DFT results

formula  system  method  remark  result
fluorine-on-oxygen substitutional defect in InGaZnO$_4$ (amorphous)  at an O site originally bonded to Ga at 1.84 Å, Ga at 1.88 Å, Zn at 2.03 Å  DD-PBE0  a learned potential made the glass; not checked against measurements; one site in one model  reaction energy of filling the O vacancy (negative if favourable) (from ½F2, charge 0 when empty and +1 when filled, Fermi level at the conduction band minimum) -3.75 eV; reaction energy of filling the O vacancy (negative if favourable) (from ½F2, charge +2 when empty and +1 when filled, Fermi level at the conduction band minimum) -4.68 eV
reaction of adsorbed MoBr$_4$ with adsorbed Si to form adsorbed MoBr$_3$ and adsorbed SiBr on the Si-terminated (112) surface of MoSi$_2$ in the tetragonal structure  -  rev-vdW-DF2  this method puts whole depositions too far uphill; the surface itself rearranges  reaction energy (each species adsorbed separately) -1.46 eV